Simulation summary

With N12, we obtain for trigonal MgCd2STe2 (P3m1, trigonal) (remark: doubtful) an average ε∞ of 6.988 and a mean long-wavelength refractive index of 2.643.